Computed values

GaN(10-10) surface with one NH2 bonded to each topmost Ga atom and one H to each topmost N atom, reaction N-H* + GaCl3 → N-GaCl2* + HCl (first ligand exchange), slab area 0.99 nm² per cell by r2SCAN+rVV10 → length of the new Ga-N bond in the product 1.85 Å